{"formula": "hafnium germanate", "sg": "#31", "xc": "GGA-PBEsol", "effective mass of electrons [m_e]": 0.36}
{"formula": "Sr2SnGeF8", "sg": "#99", "xc": "r2SCAN+rVV10", "remark": "doubtful", "directionally averaged hole effective mass (harmonic mean) [m_e]": 3.934}
{"formula": "WMoSe2Te2", "sg": "P3m1", "case": "+2.25% biaxial strain in the (0001) plane, other dimensions held", "xc": "rVV10", "strain energy per atom [meV atom⁻¹]": 12.55, "⟨σ_∥⟩ (tension positive) [GPa]": 3.564}
{"formula": "EuNb2O6", "sg": "#123", "case": "uniaxial strain ε = +1% along [001]", "xc": "SevenNet-0 (machine-learned potential)", "V/N [Å^3/atom]": 14}